DFT results

Ca2Ni4SnGe3 in P-4m2 by r²SCAN => width of the photon-energy range with hyperbolic dispersion 0.00 eV, average interband dielectric loss factor ε″ over the 800–2500 nm band 39
Mg3ZnGa3Ge2 in P-62m by r²SCAN => Mg-site Vzz 0.16 ×10²¹ V/m², asymmetry parameter of the electric field gradient at Mg 0.56, magnitude of the Mg quadrupole coupling constant 0.763 MHz, maximum magnesium nuclear quadrupole resonance (NQR) frequency 0.217 MHz, Zn-site Vzz -0.64 ×10²¹ V/m², asymmetry parameter of the electric field gradient at Zn 0.00